DFT results

FePd$_2$PtNi$_4$ (Pmmm, orthorhombic) | HISS | computed band gap 0.00 eV
Sc$_3$B$_2$N$_5$ (I-4m2, tetragonal) | HSE06 | volume 10.4 A^3/atom